trigonal ZnMg2O3 [P-3m1] | evGW0 | calculated band gap 6.27 eV
orthorhombic Lu2Ba2O5 [Pbam] | DFT-r2SCAN | density-of-states mass of the electrons 0.94 mₑ | density-of-states mass of the holes 6.08 mₑ | electrons' least distance to the next band, among the states near their edge 0.21 eV | electron mass in the lightest direction 0.67 mₑ | electron mass in the heaviest direction 1.25 mₑ | distance from the electrons' edge to the other spin's 0.00 eV
orthorhombic SnCdK2O4 [Pmn21] | r²SCAN+rVV10 | calculated band gap 2.08 eV
full-Heusler GaNbNi2 (110) | DFT-r2SCAN (remark: on (110), C next to Nb, H to Nb and Ni) | barrier to splitting adsorbed CH4 in r2SCAN 0.70 eV | barrier to splitting gaseous CH4 in r2SCAN 0.395 eV | energy of CH4's fragments side by side in r2SCAN -0.61 eV | transition-state energy for splitting CH4 in r2SCAN 0.39 eV
rhombohedral ScBiS3 [R3c] | DFT-r2SCAN | net magnetic moment 0.00 μB per atom
triclinic Hf2CrO6 [P-1] | r²SCAN+U | volume 10.6 Å³ per atom
layered monoclinic GeS2, Sb dopant on a Ge site | r²SCAN+rVV10, against HSE06's band edges | defect's donor level, below the conduction-band bottom 1.87 eV | defect's acceptor level, above the valence-band top 2.14 eV | defect's deepest level, from the nearer band edge 1.60 eV | peak of the defect's emission 1.19 eV | defect's classical barrier to capture 0.51 eV
monoclinic BiKO2 [C2/c], neutral O vacancy | DFT-r2SCAN | change of the net moment by a vacancy 0.00 μB
orthorhombic Ru2CeCP (112) [Cmcm] | r²SCAN+rVV10 | surface energy 1.72 J/m²
orthorhombic SnGaCa2 [Amm2] | DFT-r2SCAN | bulk modulus 42 GPa
Ag16Hg7TiSn8Se8S24 [Cm] | r²SCAN+rVV10 (remark: the magnetic order is undecided) | net magnetic moment 0.02 μB per atom
monoclinic TiAs2O7 [C2/c] | DFT-HSE06 | calculated least direct gap 4.85 eV
tetragonal Zn2CdMg2S5 [I-4m2] | DD-RSH-CAM with spin-orbit coupling | calculated excess of the least direct gap over the band gap by DD-RSH-CAM 0.00 eV
LaNiAs [P63/mmc] | r²SCAN+rVV10 | net magnetic moment 0.00 μB per atom
Ba3Lu4O9 [R32] | r²SCAN+rVV10 | shear modulus 59 GPa | Young's modulus 153 GPa
orthorhombic Nb15RhN16 [Fmm2], spin polarization neglected | DFT-r2SCAN | formation energy -1.18 eV per atom